Simulation summary

- amorphous In-Ga-Zn oxide (In:Ga:Zn = 2:1:2), Zn atom (bonded to 4 O at 1.94 to 2.09 Å), defect-free, quenched sample 1: LAK on r²SCAN geometries (remark: such values missed their lab check; a learned potential made the glass) quadrupole coupling C_Q of ⁶⁷Zn 23.5 MHz
- nickel (Fm-3m), substitutional Zr: RPBE (remark: this method missed its lab check) isotropic principal value of the elastic dipole (positive if it expands the crystal) 11.1 eV
- nickel monosilicide (Pnma), Mo dopant on a Si site: PBEsol (remark: not checked against measurements) formation energy relative to that of Mo's most stable site (extreme Ni-rich limit, where a native defect costs no energy) 0.10 eV, formation energy relative to that of Mo's most stable site (extreme Si-rich limit, where a native defect costs no energy) 4.23 eV, formation energy relative to that of Mo's most stable site (chemical potentials midway between their two extremes) 2.17 eV
- NH* → H* + N* on Si-terminated tetragonal WSi2(112): rev-vdW-DF2 (remark: this method missed its lab check; the surface itself rearranges) activation barrier from the adsorbed reactant 1.28 eV
- Sn-doped Σ5 (310)[001] symmetric tilt grain boundary of bcc Mo, replacing molybdenum 1.2 Å from the grain-boundary plane, one solute atom for every 0.78 nm²: r2SCAN (remark: this method missed its lab check) segregation energy from a substitutional site in bulk Mo (negative if bound) -0.46 eV
- clean MgO(100) surface, Cl atom (bonded to Mo, and to Mg of the surface) of intact adsorbed MoO2Cl2, coverage 0.71 × 10¹⁴ cm⁻²: HSE06 ΔSCF on r²SCAN+rVV10 geometries (remark: not checked against measurements; a bond of the surface opens) core-level Cl 2p3/2 binding-energy shift (relative to Cl bonded to Mo in gaseous MoO2Cl2) -3.33 eV
- Ir5TiMg2B2 (P4/mbm), after r2SCAN structural relaxation: r²SCAN + Boltzmann transport with a constant mean free path (remark: this method missed its lab check; the mean Hall coefficient's sign depends on the scattering that is assumed; so anisotropic that a polycrystal's value can lie far from the mean) ordinary weak-field Hall coefficient at 295 K (negative if electron-like) (field along a) 5.88 ×10⁻¹⁰ m³/C, ordinary weak-field Hall coefficient at 295 K (negative if electron-like) (field along c) -5.99 ×10⁻¹⁰ m³/C, ordinary weak-field Hall coefficient at 295 K (negative if electron-like) (averaged over directions) 1.93 ×10⁻¹⁰ m³/C
- polar orthorhombic (Pca21) Hf0.5Zr0.5O2 with Y on 12.5% of the cation sites and Ta on 12.5% of the cation sites, stress-free, one quasi-random Hf12Zr12Y4Ta4O64 cell: HSE06 (remark: not checked against measurements) Hill bulk modulus 192 GPa, Hill shear modulus 104 GPa
- rock-salt TaC (Fm-3m): RPBE//rev-vdW-DF2 (remark: not checked against measurements) harmonic free energy of formation at 200 °C -0.588 eV/atom, harmonic free energy of formation at 300 °C -0.587 eV/atom, harmonic free energy of formation at 400 °C -0.586 eV/atom
- aqueous equilibrium [TeCl5]⁻ + Cl⁻ ⇌ [TeCl6]²⁻: PBE0-D3(BJ)/SMD//B3LYP-D4 with 12 explicit outer waters (remark: the same calculation in ωB97M-V/SMD missed its lab check; the method's mean absolute error on like measurements is 2.2 log units) log10 of the binding constant at 25 °C 2.0
- molybdenite (moly disulfide) (P6_3/mmc), Sn dopant on a S site: r²SCAN+rVV10 (remark: the spin is unsure) local moment on the Sn atom (charge -1, in its PAW sphere) 0.10 μB
- face-centered cubic aluminium, vacancy-assisted diffusion of substitutional Nb on Al sites, path: the lowest for long-range travel: r2SCAN migration barrier 2.09 eV
- Ga adsorbed on free-standing single-layer GaTe: r²SCAN+rVV10 with spin–orbit coupling (remark: such values missed their lab check) transition level above valence band (+1/0) 1.22 eV, transition level below conduction band (+1/0) 0.49 eV, transition level relative to the vacuum level (+1/0) -4.18 eV
- one Sb atom on free-standing monolayer 1H-MoS2 with two neighbouring empty S columns, where it lands: r²SCAN+rVV10 Bader charge of Sb 0.15 e, Hirshfeld moment of Sb 0.23 μB, net spin moment 1 μB, shortest Sb-Mo distance 2.71 Å
- copper (Fm-3m), (110) cleavage, cleaved between atomic layers spaced 1.26 Å apart: r²SCAN+rVV10 on r²SCAN geometries (remark: not checked against measurements) relaxed work of separation (both faces together, in the 1×1 cell) 4.26 J/m², rigid work of separation (both faces together, unrelaxed) 4.38 J/m², peak traction (in rigid separation, estimated at r2SCAN's peak opening) 24.3 GPa
- the gas-phase dissociation TiO → Ti + O: B2GP-PLYP-D3(BJ)//ωB97X-D3(BJ) (remark: not checked against measurements; a ground state's spin is unsure) bond dissociation energy at 0 K 6.85 eV
- TiC (Fm-3m), Cu on C's site, rich limits set by the pure elements or spontaneous vacancies, ignoring other compounds: optB86b-vdW on r²SCAN geometries (remark: not checked against measurements) solution energy (Ti-rich, Cu from bulk Cu) 2.41 eV, solution energy (C-rich, Cu from bulk Cu) 3.27 eV
- an isolated pair of neutral Be and N atoms, lowest electronic state found, spin-unrestricted: scalar-relativistic r²SCAN expectation value of S² (0.05 Å apart) 0.75, expectation value of S² (0.07 Å apart) 0.75, expectation value of S² (0.1 Å apart) 0.75, expectation value of S² (0.125 Å apart) 0.75, expectation value of S² (0.15 Å apart) 0.75, expectation value of S² (0.2 Å apart) 0.75
- decomposition of adsorbed CHC to adsorbed CH and adsorbed atomic carbon on Al-terminated RuAl(100): optB88-vdW//rev-vdW-DF2 (remark: the same calculation in rev-vdW-DF2 missed its lab check) activation barrier from the adsorbed reactant 1.74 eV
- monoclinic zirconium(IV) oxide (P2_1/c), Cd dopant on a Zr site, charge state -2: r2SCAN (remark: such values missed their lab check, which had only other elements) initial-state Zr 3d binding-energy shift from the perfect crystal (one atom 3.3 Å from the defect's centre) -0.49 eV, initial-state Zr 3d binding-energy shift from the perfect crystal (one atom 3.4 Å from the defect's centre, the lower in value of 2 sorts there) -0.47 eV, initial-state Zr 3d binding-energy shift from the perfect crystal (one atom 3.4 Å from the defect's centre, the higher in value of 2 sorts there) -0.37 eV, initial-state Zr 3d binding-energy shift from the perfect crystal (one atom 3.5 Å from the defect's centre, the lower in value of 2 sorts there) -0.50 eV, initial-state Zr 3d binding-energy shift from the perfect crystal (mean over 3 atoms 3.5 Å from the defect's centre, the higher in value of 2 sorts there) -0.38 eV, initial-state Zr 3d binding-energy shift from the perfect crystal (one atom 3.9 Å from the defect's centre) -0.55 eV
- a-In-Ga-O (cation ratio In:Ga = 2:1), Ga atom (bonded to 4 O at 1.84 to 1.92 Å), pristine, quenched model 2: HSE06 on r²SCAN geometries (remark: such values missed their lab check; a learned potential made the glass) quadrupole coupling C_Q of ⁷¹Ga 14.1 MHz
- interstitial H in a non-crystalline In-Ga-Zn mixed oxide (In:Ga:Zn = 3:1:2 by moles of metal), 168-atom cell, configuration 4, Fermi energy at the conduction band edge, ½H2 reference: HISS (remark: a learned potential made the glass; the activation energy is too high, to judge by measurements) lowest formation energy plus long-range migration barrier (charge +1) 0.22 eV
- near-interfacial C_i defect in the SiO2-on-4H-SiC(11-20) structure, 0.9 Å into the amorphous SiO2 from interface 1, bonded to 1 C + 1 O at charge +2, bonded to 1 O at charge -2: TASK (remark: one site in one model; a metastable level in HSE06; includes a wider rearrangement of the stack; the defect moves or rebonds away from this site; not converged with the cell's size; its depth differs with its charge; the same calculation in HSE06 missed its lab check) transition level above valence band of 4H-SiC (0/-1) 2.95 eV, transition level above valence band of 4H-SiC (-1/-2) 2.11 eV
- 4H-carborundum, Ag interstitial defect, net magnetization 1 μB (q = 0), 0 μB (q = -1), metastable geometry for q = 0: HSE06 (remark: one charge is never the lowest (negative U); such energies were too low in their lab check) vertical emission energy if radiative (electron capture at charge 0) 0.66 eV, vertical photoionization energy (electron release from charge -1) 1.49 eV, vertical emission energy if radiative (hole capture at charge -1) 1.65 eV, vertical photoionization energy (hole release from charge 0) 2.49 eV
- clean NiAl(110) surface, F atom (bonded to 2 Al of the surface) of reacted SF4 (split into S (on Al and Ni), 2 × F (on Al and Ni) and 2 × F (on Al)), coverage 1.08 × 10¹⁴ cm⁻²: RPBE ΔSCF on r²SCAN+rVV10 geometries (remark: its lab check passed, but had no case like this; other products may be lower) core-level F 1s binding energy (from the Fermi level, calibrated to one measured line) 684.92 eV
- beta-trisilicon tetranitride, Au dopant on a Si site, most stable geometry for each charge state: r2SCAN (remark: the supercell may bias an open shell's anisotropy; not checked against measurements) slope of the formation energy with tensile biaxial strain in the (001) plane (charge -2, Fermi level at the valence band top) -338 meV/%, slope of the formation energy with tensile strain under uniaxial stress along [100] (charge -2, Fermi level at the valence band top, minimum over orientations) -195 meV/%, slope of the formation energy with tensile strain under uniaxial stress along [100] (charge -2, Fermi level at the valence band top, maximum over orientations) 8 meV/%
- wurtzite-structure AlN with 33.3% of its cation sites occupied by Sc, (0001) film, 0% biaxial strain, one Al32Sc16N48 SQS: r2SCAN (remark: the same calculation in r2SCAN+rVV10 missed its lab check) electromechanical coupling kt² 19.4 %
- amorphous InGaZnO4 (cooled at 270 K/ps), O atom (bonded to 2 In and 2 Ga at 1.89 to 2.23 Å), defect-free, quenched sample 3: LAK on r²SCAN geometries (remark: such values missed their lab check; a learned potential made the glass) quadrupole coupling C_Q of ¹⁷O -1.91 MHz
- LaRhAs (I41md), r2SCAN structure: r²SCAN + Boltzmann transport with a constant mean free path (remark: not checked against measurements) transverse orbital magnetoresistance Δρ/ρ (averaged over three axes, with field times mean free path at 100 T nm) 1.4 %, transverse orbital magnetoresistance Δρ/ρ (averaged over three axes, with field times mean free path at 1000 T nm) 42 %, longitudinal orbital magnetoresistance Δρ/ρ (averaged over three axes, with field times mean free path at 100 T nm) 0.41 %, longitudinal orbital magnetoresistance Δρ/ρ (averaged over three axes, with field times mean free path at 1000 T nm) 11 %
- polar o-ZrO2 co-doped on the cation sublattice with Y (12.5%) and Ta (12.5%), stress-free, one Zr24Y4Ta4O64 SQS, homogeneous ferroelectric reversal along the tetragonal-mediated path: r²SCAN+rVV10 (remark: not checked against measurements) switching barrier 30.6 meV per formula unit, energy of the reversed state relative to the start, with the dopants left in place -1.6 meV per formula unit, spontaneous polarization (half the charge switched along c) 52.2 μC/cm²
- reaction of adsorbed Ta(CH3)3Cl2 with adsorbed Si to form adsorbed Ta(CH3)3Cl and adsorbed SiCl on the Si-terminated (10-12) facet of TaSi2: RPBE//rev-vdW-DF2 (remark: this method puts whole depositions too far uphill) reaction energy (each species adsorbed separately) -0.60 eV
- sp²-bonded amorphous phase of BN, one Ne atom, in a ring of 6 B and 6 N atoms at the bottleneck of a single cell, with a closest contact of 2.17 Å (Ne–B), centered 1.88 Å from the nearest atom in the unperturbed amorphous structure: r²SCAN+rVV10 (remark: not checked against measurements; the glass is a bond-switching model) barrier to permeation (highest point of the easiest path through the glass, relative to the free gas) 2.96 eV, zero-point correction to the barrier to permeation 0.05 eV